Relaxed structures from a DFT study of Ti(OiPr)4 adsorbed on W(110), with half a layer of O in threefold hollows (2×1)

They can include metastable forms and reference structures, such as a clean host or a free molecule. Learned potentials proposed many of the starting structures, and made any amorphous part.

A slab (C12H28O16TiW96), relaxed in r2SCAN+rVV10 with the first 48 atoms held:
153
Lattice="13.7798 0 0 -3.9889 12.308 0 0 0 32" pbc="T T F"
W 4.714 0.513 5
W 11.604 0.513 5
W 0.363 1.538 5
W 7.253 1.538 5
W 2.901 2.564 5
W 9.791 2.564 5
W 5.439 3.59 5
W 12.329 3.59 5
W 1.088 4.615 5
W 7.978 4.615 5
W 3.626 5.641 5
W 10.516 5.641 5
W -0.725 6.667 5
W 6.165 6.667 5
W 1.813 7.692 5
W 8.703 7.692 5
W -2.538 8.718 5
W 4.351 8.718 5
W 0 9.744 5
W 6.89 9.744 5
W 2.538 10.77 5
W 9.428 10.77 5
W -1.813 11.795 5
W 5.077 11.795 5
W 0 0 7.235
W 6.89 0 7.235
W 2.538 1.026 7.235
W 9.428 1.026 7.235
W 5.077 2.051 7.235
W 11.967 2.051 7.235
W 0.725 3.077 7.235
W 7.615 3.077 7.235
W 3.264 4.103 7.235
W 10.154 4.103 7.235
W -1.088 5.128 7.235
W 5.802 5.128 7.235
W 1.45 6.154 7.235
W 8.34 6.154 7.235
W 3.989 7.18 7.235
W 10.879 7.18 7.235
W -0.363 8.205 7.235
W 6.527 8.205 7.235
W 2.176 9.231 7.235
W 9.066 9.231 7.235
W -2.176 10.257 7.235
W 4.714 10.257 7.235
W 0.363 11.282 7.235
W 7.253 11.282 7.235
W 4.698 0.532 9.433
W 2.881 2.582 9.441
W 1.068 4.618 9.45
W 11.589 0.507 9.456
W 0.35 1.541 9.495
W 7.242 1.544 9.491
W 9.772 2.561 9.454
W 5.425 3.604 9.49
W 12.316 3.587 9.491
W 7.957 4.619 9.455
W 10.506 5.643 9.491
W 3.607 5.653 9.496
W -0.741 6.679 9.474
W 6.144 6.672 9.459
W 1.78 7.711 9.514
W 8.695 7.699 9.496
W -2.532 8.726 9.493
W 4.331 8.721 9.459
W 6.878 9.747 9.5
W -0.025 9.755 9.532
W 2.522 10.771 9.452
W 9.431 10.767 9.47
W -1.823 11.803 9.501
W 5.062 11.796 9.498
W 6.777 0.057 11.646
W 4.967 2.121 11.628
W 10.025 4.118 11.649
W 1.348 6.163 11.639
W 13.675 0.031 11.654
W 2.574 1.033 11.671
W 9.457 0.999 11.71
W 11.847 2.072 11.658
W 0.753 3.055 11.702
W 7.641 3.057 11.708
W 3.148 4.15 11.658
W -1.069 5.078 11.692
W 5.822 5.117 11.709
W 8.207 6.182 11.654
W 10.88 7.119 11.691
W 4.007 7.171 11.713
W 6.398 8.244 11.664
W 2.193 9.218 11.717
W 9.081 9.186 11.696
W 4.579 10.299 11.664
W 0.403 11.305 11.652
W 7.282 11.256 11.707
W -0.495 8.126 11.849
W -2.299 10.236 11.804
O 0.923 1.337 12.845
O 11.044 5.398 12.839
O -1.149 11.742 12.848
O 7.806 1.343 12.864
O -0.906 3.362 12.854
O 5.985 3.397 12.854
O 4.164 5.447 12.861
O 2.358 7.486 12.862
O 9.258 7.469 12.858
O 7.445 9.537 12.859
O 5.623 11.584 12.858
O 0.633 9.709 12.964
H -0.568 5.745 13.908
O -0.474 7.778 13.94
H 1.549 12.022 13.858
O -2.424 9.941 14.042
H 9.567 10.935 14.119
Ti -0.613 9.655 14.649
C -0.561 6.53 14.683
C 10.289 10.543 14.849
H 4.025 1.38 14.864
H 1.586 6.35 14.869
H 11.082 6.768 14.913
H 1.511 0.132 15.03
H 9.222 8.677 15.021
C 1.368 11.998 14.966
H 5.727 1.806 15.124
O 0.315 11.106 15.201
H 2.896 10.509 15.281
H 3.477 12.179 15.349
C 4.944 1.089 15.379
C 0.696 6.326 15.499
C -1.841 6.412 15.483
C 2.65 11.519 15.619
H 11.768 5.358 15.712
C 9.625 9.457 15.667
C -2.964 11.702 15.668
H 0.643 5.355 15.996
H 8.802 9.887 16.242
H -3.8 12.185 16.179
H 0.782 7.099 16.26
H -1.772 6.976 16.411
H 10.342 9.011 16.357
O -0.818 9.111 16.357
H -2.254 11.363 16.425
H 4.764 1.125 16.456
H 2.542 11.51 16.707
H 1.665 9.139 17.274
H -0.264 10.715 17.481
C -0.41 9.635 17.617
C 0.909 9.02 18.051
H 0.79 7.957 18.271
H -2.445 9.86 18.327
C -1.513 9.384 18.631
H -1.69 8.311 18.74
H 1.267 9.516 18.956
H -1.223 9.784 19.604

A slab (C12H28O16TiW96), relaxed in r2SCAN+rVV10 with the first 48 atoms held:
153
Lattice="13.7798 0 0 -3.9889 12.308 0 0 0 32" pbc="T T F"
W 4.714 0.513 5
W 11.604 0.513 5
W 0.363 1.538 5
W 7.253 1.538 5
W 2.901 2.564 5
W 9.791 2.564 5
W 5.439 3.59 5
W 12.329 3.59 5
W 1.088 4.615 5
W 7.978 4.615 5
W 3.626 5.641 5
W 10.516 5.641 5
W -0.725 6.667 5
W 6.165 6.667 5
W 1.813 7.692 5
W 8.703 7.692 5
W -2.538 8.718 5
W 4.351 8.718 5
W 0 9.744 5
W 6.89 9.744 5
W 2.538 10.77 5
W 9.428 10.77 5
W -1.813 11.795 5
W 5.077 11.795 5
W 0 0 7.235
W 6.89 0 7.235
W 2.538 1.026 7.235
W 9.428 1.026 7.235
W 5.077 2.051 7.235
W 11.967 2.051 7.235
W 0.725 3.077 7.235
W 7.615 3.077 7.235
W 3.264 4.103 7.235
W 10.154 4.103 7.235
W -1.088 5.128 7.235
W 5.802 5.128 7.235
W 1.45 6.154 7.235
W 8.34 6.154 7.235
W 3.989 7.18 7.235
W 10.879 7.18 7.235
W -0.363 8.205 7.235
W 6.527 8.205 7.235
W 2.176 9.231 7.235
W 9.066 9.231 7.235
W -2.176 10.257 7.235
W 4.714 10.257 7.235
W 0.363 11.282 7.235
W 7.253 11.282 7.235
W 4.696 0.525 9.449
W 2.886 2.568 9.449
W 2.518 10.783 9.446
W 11.583 0.513 9.455
W 0.349 1.545 9.493
W 7.236 1.547 9.495
W 9.767 2.563 9.453
W 5.423 3.598 9.497
W 12.316 3.593 9.486
W 1.073 4.636 9.48
W 7.962 4.62 9.456
W 10.507 5.646 9.499
W 3.6 5.656 9.504
W -0.726 6.675 9.495
W 6.15 6.669 9.453
W 1.788 7.708 9.527
W 8.7 7.695 9.499
W -2.542 8.715 9.472
W 4.333 8.724 9.452
W 6.876 9.747 9.495
W -0.009 9.752 9.508
W 9.408 10.771 9.451
W -1.826 11.804 9.487
W 5.063 11.8 9.493
W 11.831 2.084 11.648
W 3.159 4.116 11.642
W 10.02 4.13 11.648
W -2.307 10.327 11.623
W 4.599 10.309 11.646
W 6.771 0.044 11.652
W 13.66 0.037 11.661
W 2.576 1.008 11.699
W 9.447 1.002 11.707
W 4.969 2.09 11.663
W 0.743 3.033 11.678
W 7.636 3.057 11.709
W -1.111 5.058 11.687
W 5.838 5.116 11.701
W 8.217 6.201 11.659
W 4.007 7.162 11.698
W 10.908 7.167 11.748
W 6.401 8.248 11.655
W 2.208 9.216 11.69
W 9.084 9.219 11.697
W 0.391 11.252 11.692
W 7.28 11.264 11.711
W -0.47 8.203 11.784
W 1.289 6.134 11.87
O 0.915 1.324 12.849
O 4.2 5.444 12.839
O -1.258 11.608 12.838
O 7.798 1.341 12.86
O -0.883 3.355 12.853
O 5.975 3.393 12.86
O 11.042 5.401 12.866
O 9.225 7.503 12.856
O 2.475 7.623 12.909
O 7.434 9.543 12.855
O 0.617 9.607 12.889
O 5.622 11.594 12.856
O -1.485 7.919 13.73
H -2.825 9.462 13.825
H 2.568 3.893 13.921
O 1.309 5.504 13.962
Ti -0.118 6.663 14.552
C -2.218 8.891 14.563
C 2.05 4.495 14.697
H -0.534 10.248 14.719
H 0.358 3.149 14.807
H 11.252 3.408 14.769
H 2.039 9.919 14.843
H 10.018 7.423 14.959
H 3.694 5.846 15.055
C -1.347 9.863 15.325
C 1.144 3.545 15.447
O -1.193 5.58 15.441
C 10.608 8.167 15.488
C 3.087 5.125 15.598
O 0.775 7.736 15.638
H -1.977 10.703 15.626
H 1.747 2.711 15.813
C 11.384 3.52 15.844
H 10.629 5.511 15.937
H 2.789 7.771 15.857
H 9.925 8.899 15.924
C 2.061 9.773 15.922
H 3.744 4.342 15.984
H 12.249 2.933 16.152
C 11.551 4.984 16.207
H -0.938 9.393 16.219
H 10.5 3.124 16.348
H 0.686 4.044 16.302
H 11.162 7.696 16.302
C 1.922 8.3 16.265
H 3.017 10.138 16.302
H 2.6 5.609 16.445
H 1.263 10.364 16.373
C 11.844 5.192 17.683
C 1.819 8.064 17.761
H -1.8 6.251 17.911
H -1.024 4.66 17.966
H 1.701 7.003 17.985
H 0.956 8.598 18.166
H 11.021 4.809 18.289
H 2.717 8.428 18.264

A slab (C12H28O16TiW96), relaxed in r2SCAN+rVV10 with the first 48 atoms held:
153
Lattice="13.7798 0 0 -3.9889 12.308 0 0 0 32" pbc="T T F"
W 4.714 0.513 5
W 11.604 0.513 5
W 0.363 1.538 5
W 7.253 1.538 5
W 2.901 2.564 5
W 9.791 2.564 5
W 5.439 3.59 5
W 12.329 3.59 5
W 1.088 4.615 5
W 7.978 4.615 5
W 3.626 5.641 5
W 10.516 5.641 5
W -0.725 6.667 5
W 6.165 6.667 5
W 1.813 7.692 5
W 8.703 7.692 5
W -2.538 8.718 5
W 4.351 8.718 5
W 0 9.744 5
W 6.89 9.744 5
W 2.538 10.77 5
W 9.428 10.77 5
W -1.813 11.795 5
W 5.077 11.795 5
W 0 0 7.235
W 6.89 0 7.235
W 2.538 1.026 7.235
W 9.428 1.026 7.235
W 5.077 2.051 7.235
W 11.967 2.051 7.235
W 0.725 3.077 7.235
W 7.615 3.077 7.235
W 3.264 4.103 7.235
W 10.154 4.103 7.235
W -1.088 5.128 7.235
W 5.802 5.128 7.235
W 1.45 6.154 7.235
W 8.34 6.154 7.235
W 3.989 7.18 7.235
W 10.879 7.18 7.235
W -0.363 8.205 7.235
W 6.527 8.205 7.235
W 2.176 9.231 7.235
W 9.066 9.231 7.235
W -2.176 10.257 7.235
W 4.714 10.257 7.235
W 0.363 11.282 7.235
W 7.253 11.282 7.235
W 4.697 0.531 9.435
W 11.588 0.509 9.458
W 0.349 1.54 9.502
W 7.242 1.547 9.49
W 2.88 2.573 9.454
W 9.772 2.564 9.453
W 5.423 3.601 9.496
W 12.315 3.59 9.493
W 1.067 4.615 9.456
W 7.958 4.619 9.457
W 3.608 5.648 9.498
W 10.508 5.647 9.496
W -0.738 6.681 9.484
W 6.145 6.671 9.458
W 1.782 7.71 9.51
W 8.692 7.699 9.496
W -2.528 8.72 9.48
W 4.333 8.719 9.457
W 6.877 9.746 9.501
W -0.01 9.751 9.521
W 2.521 10.776 9.451
W 9.413 10.769 9.458
W -1.826 11.801 9.493
W 5.064 11.798 9.495
W 6.78 0.061 11.64
W 4.958 2.102 11.643
W 1.341 6.169 11.634
W 13.667 0.032 11.667
W 2.562 1.015 11.696
W 9.458 1.002 11.709
W 11.845 2.078 11.657
W 0.753 3.052 11.713
W 7.638 3.057 11.706
W 3.147 4.144 11.668
W 10.025 4.125 11.656
W -1.076 5.083 11.699
W 5.825 5.114 11.712
W 8.209 6.192 11.65
W 10.897 7.139 11.704
W 4.013 7.167 11.709
W 6.408 8.248 11.669
W 2.202 9.222 11.704
W 9.1 9.207 11.705
W -2.283 10.285 11.653
W 4.582 10.301 11.659
W 0.395 11.303 11.656
W 7.283 11.258 11.712
W -0.482 8.141 11.93
O 11.021 5.41 12.846
O 2.377 7.497 12.85
O 9.258 7.482 12.848
O -1.235 11.618 12.837
O 0.911 1.33 12.862
O 7.805 1.342 12.858
O -0.907 3.372 12.858
O 5.98 3.39 12.857
O 4.165 5.442 12.863
O 7.437 9.541 12.858
O 5.623 11.587 12.855
O 0.66 9.747 12.963
O -0.351 7.809 13.938
H 5.291 0.574 13.977
H -0.928 5.843 13.952
H 9.529 10.198 14.536
H 1.468 5.966 14.615
C -0.607 6.59 14.688
H 3.091 1.202 14.94
Ti 0.012 9.732 14.905
H 3.097 9.684 14.963
C 5.093 0.398 15.059
H 11.15 7.189 15.141
O -1.745 9.893 15.25
O 0.648 11.382 15.172
H -2.478 11.8 15.194
H 4.345 2.397 15.32
C 0.65 6.045 15.335
C 4.014 1.371 15.499
H 3.264 8.007 15.506
H 3.16 12.175 15.458
H 6.79 1.588 15.619
C 9.732 10.392 15.592
H 0.431 5.042 15.709
C -1.752 6.791 15.654
C 6.402 0.584 15.803
C 3.248 9.047 15.841
C -2.624 10.88 15.777
H 9.019 11.143 15.941
H 11.765 5.827 16.094
H 9.57 9.465 16.146
H 0.974 6.673 16.16
O 0.875 8.943 16.28
H 4.221 9.296 16.269
H -1.471 7.478 16.454
H 3.805 1.25 16.564
H 6.25 0.454 16.877
C 2.138 9.26 16.86
H 2.107 10.322 17.141
C -2.285 11.136 17.235
H -1.242 11.441 17.336
H -2.92 11.924 17.642
H 2.405 7.358 17.848
H -2.439 10.226 17.819
C 2.329 8.416 18.107
H 3.245 8.707 18.623
H 1.488 8.548 18.788

A slab (C12H28O16TiW96), relaxed in r2SCAN+rVV10 with the first 48 atoms held:
153
Lattice="13.7798 0 0 -3.9889 12.308 0 0 0 32" pbc="T T F"
W 4.714 0.513 5
W 11.604 0.513 5
W 0.363 1.538 5
W 7.253 1.538 5
W 2.901 2.564 5
W 9.791 2.564 5
W 5.439 3.59 5
W 12.329 3.59 5
W 1.088 4.615 5
W 7.978 4.615 5
W 3.626 5.641 5
W 10.516 5.641 5
W -0.725 6.667 5
W 6.165 6.667 5
W 1.813 7.692 5
W 8.703 7.692 5
W -2.538 8.718 5
W 4.351 8.718 5
W 0 9.744 5
W 6.89 9.744 5
W 2.538 10.77 5
W 9.428 10.77 5
W -1.813 11.795 5
W 5.077 11.795 5
W 0 0 7.235
W 6.89 0 7.235
W 2.538 1.026 7.235
W 9.428 1.026 7.235
W 5.077 2.051 7.235
W 11.967 2.051 7.235
W 0.725 3.077 7.235
W 7.615 3.077 7.235
W 3.264 4.103 7.235
W 10.154 4.103 7.235
W -1.088 5.128 7.235
W 5.802 5.128 7.235
W 1.45 6.154 7.235
W 8.34 6.154 7.235
W 3.989 7.18 7.235
W 10.879 7.18 7.235
W -0.363 8.205 7.235
W 6.527 8.205 7.235
W 2.176 9.231 7.235
W 9.066 9.231 7.235
W -2.176 10.257 7.235
W 4.714 10.257 7.235
W 0.363 11.282 7.235
W 7.253 11.282 7.235
W -2.558 8.711 9.448
W 2.523 10.786 9.44
W 4.692 0.521 9.471
W 11.59 0.52 9.459
W 0.36 1.539 9.501
W 7.227 1.556 9.501
W 2.897 2.547 9.466
W 9.772 2.568 9.457
W 5.426 3.604 9.512
W 12.325 3.595 9.499
W 1.073 4.624 9.477
W 7.956 4.625 9.458
W 10.505 5.646 9.494
W 3.611 5.67 9.484
W -0.722 6.666 9.473
W 6.148 6.675 9.453
W 1.804 7.698 9.509
W 8.689 7.697 9.497
W 4.338 8.73 9.453
W -0.01 9.746 9.488
W 6.879 9.751 9.495
W 9.411 10.768 9.453
W -1.829 11.788 9.489
W 5.068 11.806 9.493
W 6.771 0.046 11.644
W 10.017 4.14 11.65
W 3.13 4.174 11.593
W -0.478 8.248 11.648
W -2.295 10.296 11.64
W 4.613 10.309 11.649
W 13.678 0.045 11.651
W 9.455 1.013 11.707
W 11.846 2.093 11.658
W 0.759 3.052 11.735
W 7.625 3.065 11.711
W -1.079 5.092 11.7
W 5.807 5.099 11.726
W 8.21 6.197 11.662
W 4.02 7.151 11.689
W 10.902 7.159 11.698
W 6.408 8.241 11.663
W 2.226 9.229 11.676
W 9.092 9.207 11.707
W 0.388 11.239 11.684
W 7.287 11.268 11.711
W 2.597 1.013 11.779
W 4.988 2.053 11.773
W 1.323 6.161 11.856
O 11.056 5.434 12.845
O 0.567 9.54 12.834
O 0.889 1.302 12.865
O 7.808 1.34 12.861
O -0.909 3.39 12.864
O 6.025 3.438 12.915
O 4.166 5.402 12.942
O 9.249 7.487 12.855
O 2.481 7.654 12.867
O 7.436 9.548 12.854
O -1.26 11.518 12.858
O 5.624 11.602 12.853
O 3.783 1.755 13.491
O 1.251 5.825 14.028
H 4.656 0.007 14.192
Ti 2.52 4.434 14.296
H -0.957 7.538 14.346
C 4.251 0.941 14.613
H 13.007 1.634 14.691
H 6.25 1.798 14.732
H 5.927 5.9 14.731
H -1.293 5.865 14.822
H 1.274 8.585 14.848
H 2.247 0.225 14.962
O 1.357 3.263 14.966
C -0.745 6.766 15.095
C 0.74 6.519 15.22
C 5.359 1.67 15.344
H 4.879 7.212 15.287
C 3.09 0.619 15.525
H 2.585 7.601 15.52
C 1.512 7.782 15.542
H -0.459 3.899 15.614
C 5.498 6.372 15.615
C -0.407 1.767 15.706
H 5.006 2.655 15.657
O 3.567 4.907 15.676
H 0.285 0.956 15.937
C 0.267 3.116 15.871
H 0.903 5.799 16.028
H 2.772 1.515 16.058
H -1.125 7.131 16.052
H 5.629 1.099 16.235
H 6.315 6.763 16.225
H -0.582 12.176 16.253
H 12.525 1.706 16.392
C 4.677 5.378 16.417
H 5.305 4.505 16.643
H 1.233 8.098 16.551
C 0.763 3.319 17.296
H 1.315 4.254 17.399
H 3.545 6.835 17.538
H 1.426 2.502 17.588
C 4.169 5.959 17.727
H -0.084 3.335 17.985
H 3.578 5.219 18.269
H 5.007 6.263 18.357

The free adsorbate (C12H28O4Ti), relaxed in r2SCAN+rVV10:
45
C12H28O4Ti
Ti 0.033 0.122 -0.744
C 1.579 3.487 -0.617
C 2.029 2.288 -1.436
C 3.185 1.549 -0.779
O 0.937 1.414 -1.638
H 0.747 3.993 -1.108
H 1.248 3.156 0.371
H 2.396 4.201 -0.491
H 2.346 2.631 -2.43
H 2.895 1.221 0.224
H 3.459 0.67 -1.364
H 4.06 2.196 -0.688
C -3.545 0.071 0.213
C -2.969 0.64 -1.074
C -2.896 2.159 -1.05
O -1.681 0.105 -1.299
H -3.576 -1.018 0.169
H -2.921 0.368 1.059
H -4.559 0.442 0.379
H -3.594 0.324 -1.92
H -2.441 2.532 -1.968
H -3.892 2.594 -0.948
H -2.285 2.487 -0.204
C 1.178 -1.096 2.418
C 0.56 0.288 2.318
C -0.6 0.473 3.282
O 0.107 0.531 1.004
H 1.571 -1.27 3.421
H 0.423 -1.856 2.202
H 1.989 -1.21 1.697
H 1.33 1.042 2.54
H -1.371 -0.275 3.086
H -1.04 1.463 3.163
H -0.264 0.362 4.314
C -0.771 -3.295 -1.282
C 0.665 -2.825 -1.451
C 1.649 -3.686 -0.678
O 0.798 -1.486 -1.023
H -0.89 -4.314 -1.654
H -1.455 -2.641 -1.823
H -1.045 -3.279 -0.223
H 0.927 -2.856 -2.519
H 1.618 -4.718 -1.033
H 2.664 -3.306 -0.799
H 1.401 -3.677 0.386

A slab (C12H28O16TiW96), relaxed in rev-vdW-DF2 with the first 48 atoms held:
153
Lattice="13.8253 0 0 -4.0021 12.3486 0 0 0 32.1056" pbc="T T F"
W 4.73 0.515 5.017
W 11.642 0.515 5.017
W 0.364 1.543 5.017
W 7.277 1.543 5.017
W 2.911 2.573 5.017
W 9.823 2.573 5.017
W 5.457 3.602 5.017
W 12.37 3.602 5.017
W 1.092 4.63 5.017
W 8.004 4.63 5.017
W 3.638 5.66 5.017
W 10.551 5.66 5.017
W -0.727 6.689 5.017
W 6.185 6.689 5.017
W 1.819 7.717 5.017
W 8.732 7.717 5.017
W -2.546 8.747 5.017
W 4.365 8.747 5.017
W 0 9.776 5.017
W 6.913 9.776 5.017
W 2.546 10.806 5.017
W 9.459 10.806 5.017
W -1.819 11.834 5.017
W 5.094 11.834 5.017
W 0 0 7.259
W 6.913 0 7.259
W 2.546 1.029 7.259
W 9.459 1.029 7.259
W 5.094 2.058 7.259
W 12.007 2.058 7.259
W 0.727 3.087 7.259
W 7.64 3.087 7.259
W 3.275 4.117 7.259
W 10.188 4.117 7.259
W -1.092 5.145 7.259
W 5.821 5.145 7.259
W 1.455 6.174 7.259
W 8.367 6.174 7.259
W 4.002 7.204 7.259
W 10.915 7.204 7.259
W -0.364 8.232 7.259
W 6.548 8.232 7.259
W 2.183 9.262 7.259
W 9.096 9.262 7.259
W -2.183 10.291 7.259
W 4.73 10.291 7.259
W 0.364 11.319 7.259
W 7.277 11.319 7.259
W 4.711 0.535 9.461
W 11.627 0.509 9.485
W 0.351 1.546 9.524
W 7.265 1.549 9.519
W 2.889 2.593 9.469
W 9.803 2.569 9.482
W 5.442 3.616 9.519
W 12.355 3.599 9.52
W 1.069 4.634 9.478
W 7.982 4.635 9.484
W 3.617 5.671 9.526
W 10.541 5.66 9.52
W -0.745 6.704 9.505
W 6.163 6.695 9.488
W 1.784 7.737 9.543
W 8.723 7.723 9.524
W -2.541 8.755 9.524
W 4.342 8.751 9.489
W 6.899 9.778 9.529
W 2.527 10.808 9.482
W 9.462 10.803 9.501
W -1.831 11.839 9.533
W 5.078 11.834 9.527
W -0.027 9.785 9.565
W 13.713 0.036 11.691
W 6.792 0.064 11.68
W 2.575 1.041 11.702
W 9.482 1.003 11.743
W 4.977 2.132 11.665
W 11.88 2.082 11.695
W 0.748 3.068 11.734
W 7.659 3.068 11.74
W 10.051 4.135 11.686
W 3.151 4.168 11.696
W -1.081 5.096 11.726
W 5.834 5.135 11.742
W 1.345 6.187 11.673
W 8.226 6.206 11.691
W 10.91 7.144 11.727
W 4.013 7.196 11.746
W 6.411 8.275 11.701
W 9.105 9.216 11.727
W 4.587 10.337 11.701
W 0.397 11.343 11.686
W 7.301 11.295 11.74
W 2.191 9.251 11.754
W -0.505 8.153 11.901
W -2.31 10.269 11.851
O 0.925 1.348 12.888
O 7.832 1.351 12.907
O -0.91 3.377 12.9
O 6.004 3.411 12.9
O 11.078 5.417 12.885
O 4.178 5.47 12.906
O 2.367 7.516 12.907
O 9.285 7.496 12.904
O 7.467 9.572 12.902
O 5.642 11.626 12.901
O -1.16 11.789 12.887
O 0.633 9.752 13.012
H -0.535 5.759 13.956
O -0.473 7.804 13.998
H 1.483 12.193 13.97
O -2.438 9.981 14.103
H 9.564 10.934 14.157
C -0.536 6.545 14.743
Ti -0.622 9.689 14.719
H 1.628 6.417 14.921
C 10.292 10.561 14.903
H 3.841 1.4 14.997
H 11.135 6.722 14.976
H 1.424 0.153 15.08
H 9.269 8.657 15.072
C 1.281 12.132 15.077
H 5.521 1.924 15.294
O 0.27 11.167 15.262
H 2.891 10.716 15.397
H 7.377 0.078 15.514
C 4.775 1.148 15.521
C -1.813 6.402 15.552
C 0.733 6.354 15.554
C 9.641 9.461 15.721
C -3.045 11.744 15.723
H 11.874 5.339 15.803
C 2.576 11.709 15.753
H 0.706 5.361 16.028
H -3.906 12.205 16.23
H 0.801 7.112 16.343
H 8.787 9.877 16.278
H 10.357 9.037 16.439
O -0.819 9.137 16.437
H -1.758 6.987 16.478
H -2.323 11.431 16.491
H 4.58 1.147 16.605
H 2.447 11.671 16.846
H 1.678 9.215 17.363
H -0.293 10.76 17.567
C -0.42 9.668 17.704
C 0.914 9.077 18.141
H 0.818 8.003 18.359
H -2.472 9.856 18.413
C -1.522 9.4 18.722
H -1.678 8.317 18.843
H 1.261 9.58 19.056
H -1.24 9.819 19.699

A slab (C12H28O16TiW96), relaxed in vdW-DF2 with the first 48 atoms held:
153
Lattice="14.1464 0 0 -4.095 12.6354 0 0 0 32.8512" pbc="T T F"
W 4.839 0.527 5.133
W 11.913 0.527 5.133
W 0.373 1.579 5.133
W 7.446 1.579 5.133
W 2.978 2.632 5.133
W 10.051 2.632 5.133
W 5.584 3.686 5.133
W 12.657 3.686 5.133
W 1.117 4.738 5.133
W 8.19 4.738 5.133
W 3.722 5.791 5.133
W 10.796 5.791 5.133
W -0.744 6.844 5.133
W 6.329 6.844 5.133
W 1.861 7.897 5.133
W 8.934 7.897 5.133
W -2.606 8.95 5.133
W 4.467 8.95 5.133
W 0 10.003 5.133
W 7.073 10.003 5.133
W 2.605 11.056 5.133
W 9.679 11.056 5.133
W -1.861 12.109 5.133
W 5.212 12.109 5.133
W 0 0 7.427
W 7.073 0 7.427
W 2.606 1.053 7.427
W 9.679 1.053 7.427
W 5.212 2.106 7.427
W 12.285 2.106 7.427
W 0.744 3.159 7.427
W 7.818 3.159 7.427
W 3.351 4.212 7.427
W 10.424 4.212 7.427
W -1.117 5.264 7.427
W 5.956 5.264 7.427
W 1.489 6.318 7.427
W 8.562 6.318 7.427
W 4.095 7.371 7.427
W 11.168 7.371 7.427
W -0.373 8.423 7.427
W 6.701 8.423 7.427
W 2.234 9.476 7.427
W 9.307 9.476 7.427
W -2.234 10.53 7.427
W 4.839 10.53 7.427
W 0.373 11.582 7.427
W 7.446 11.582 7.427
W 4.821 0.547 9.681
W 11.897 0.521 9.708
W 0.363 1.582 9.749
W 7.435 1.586 9.743
W 10.031 2.63 9.705
W 2.957 2.654 9.688
W 5.571 3.702 9.744
W 12.644 3.682 9.743
W 1.095 4.741 9.697
W 8.169 4.742 9.708
W 10.787 5.794 9.746
W -0.763 6.861 9.727
W 6.307 6.85 9.71
W 8.927 7.904 9.75
W 4.442 8.954 9.713
W 2.586 11.059 9.703
W 9.68 11.054 9.72
W 3.705 5.804 9.751
W 1.827 7.92 9.768
W -2.595 8.961 9.753
W -0.021 10.011 9.796
W 7.06 10.005 9.755
W -1.872 12.113 9.757
W 5.198 12.11 9.752
W 6.941 0.06 11.948
W 5.086 2.179 11.935
W 1.363 6.325 11.936
W 14.027 0.024 11.966
W 9.723 1.023 12.021
W 2.656 1.069 11.977
W 12.147 2.123 11.969
W 0.786 3.136 12.011
W 7.858 3.136 12.019
W 10.277 4.225 11.962
W 3.216 4.26 11.97
W -1.092 5.204 11.993
W 5.99 5.253 12.021
W 8.41 6.349 11.965
W 11.189 7.306 12.008
W 4.123 7.361 12.025
W 6.554 8.461 11.977
W 9.341 9.431 12.007
W 2.255 9.466 12.038
W 4.681 10.57 11.976
W 0.426 11.6 11.964
W 7.492 11.555 12.019
W -2.377 10.511 12.104
W -0.518 8.31 12.205
O -1.186 12.064 13.149
O 0.95 1.367 13.167
O 8.02 1.369 13.186
O -0.923 3.445 13.178
O 6.151 3.479 13.181
O 11.347 5.529 13.168
O 4.282 5.584 13.186
O 2.431 7.681 13.188
O 9.512 7.661 13.184
O 7.65 9.783 13.183
O 5.779 11.882 13.18
O 0.616 9.966 13.306
H -0.534 5.916 14.362
O -0.452 7.976 14.377
H 1.572 12.526 14.46
O -2.347 10.208 14.566
H 9.942 11.11 14.608
C -0.519 6.686 15.138
Ti -0.538 9.871 15.168
H 1.649 6.589 15.315
H 11.466 6.82 15.365
C -3.488 10.765 15.358
H 1.505 0.1 15.54
H 3.969 1.361 15.54
H 9.69 8.83 15.52
C 1.359 12.412 15.536
O 0.348 11.397 15.655
H 2.989 11.006 15.838
H 5.62 1.91 15.878
C 0.766 6.491 15.948
C -1.806 6.554 15.957
H 7.536 0.068 16.053
C 4.898 1.109 16.056
C 10.014 9.641 16.173
C -3.041 11.978 16.182
C 2.652 11.968 16.233
H 12.231 5.507 16.255
H 0.759 5.486 16.381
H 9.136 10.032 16.695
H -3.916 12.417 16.67
H 0.83 7.213 16.759
H -1.773 7.175 16.85
H 10.712 9.244 16.912
O -0.689 9.302 16.91
H -2.324 11.696 16.956
H 4.695 1.045 17.129
H 2.497 11.872 17.311
H 1.815 9.385 17.87
H -0.162 10.923 18.064
C -0.288 9.842 18.201
C 1.053 9.235 18.637
H 0.952 8.164 18.828
H -2.344 10.035 18.899
C -1.408 9.573 19.215
H -1.572 8.498 19.327
H 1.393 9.717 19.557
H -1.134 9.984 20.19
